At the DD-PBE0 level, Cl on O's site in amorphous Ga2O3 (at an O site originally bonded to Ga at 1.90 Å, Ga at 1.90 Å, Ga at 1.98 Å, Fermi level at the conduction band minimum, against ½Cl2 and ½O2) (remark: a learned potential made the glass; not checked against measurements; one site in one model) shows an energy of formation for charge state +1 of 3.81 eV and an energy of formation for charge state -1 of 3.24 eV.
According to HISS, interstitial O in amorphous In-Zn oxide (In:Zn = 1:5) (at a site where it rests at charge 0 as a peroxide ion, with O bonded to Zn at 1.99 Å, In at 2.21 Å, and O bonded to Zn at 2.03 Å, In at 2.20 Å, In at 2.47 Å, Fermi level at the conduction band minimum, against ½O2) (remark: a learned potential made the glass; not checked against measurements, and a related check on crystals missed; one site in one model) has an energy of formation for charge state 0 of 0.53 eV and an energy of formation for charge state -2 of -1.73 eV.
At the rev-vdW-DF2 level, atomic Ir adsorbed on Al/Ir-terminated IrAl(110) (remark: this method missed its lab check) shows a formation energy referenced to solid Ir of 1.71 eV.
According to r2SCAN+rVV10//rev-vdW-DF2, MoO(C2H4)Cl2(ads) on Mo(110) (remark: the same calculation in rev-vdW-DF2 missed its lab check) has a reaction energy of formation from solid molybdenum and the gases CH4, HCl, H2O and H2 of -3.62 eV.
At the rev-vdW-DF2 level, SiHF adsorbed on Si-terminated MnP-type RhSi(011) (axes b < a < c) (remark: this method missed its lab check) shows an E_form (ref. HF(g), SiH4(g), H2(g)) of -2.21 eV.
At the HSE06 (relaxed in HSE06) level, F on O's site in amorphous In-Ga-Zn oxide (In:Ga:Zn = 2:1:3) (at an O site originally bonded to Ga at 1.87 Å, Zn at 1.97 Å, Zn at 2.02 Å, Zn at 2.20 Å, Fermi level at the conduction band minimum, against ½F2 and ½O2) (remark: a learned potential made the glass; not checked against measurements; one site in one model) shows an energy of formation for charge state +1 of -1.23 eV.
At the rev-vdW-DF2 level, CH3NH on Al-terminated γ-TiAl(110) (remark: this method missed its lab check) shows an E_form (ref. CH4(g), NH3(g), H2(g)) of -0.06 eV.
At the r2SCAN level, interstitial O in amorphous In-Ga-Zn-O with an In:Ga:Zn atomic ratio of 2:1:1 (εF at the CBM, chemical potential from ½O2, site with a peroxo group for q = 0, binding Ga (2.09 Å) and In (2.29 Å) through one O, and two In (2.18, 2.19 Å) through the other) (remark: a learned potential made the glass; not checked against measurements, and a related check on crystals missed; a single hole may be bound too weakly; one site in one model) shows an energy of formation for charge state -1 of 0.08 eV.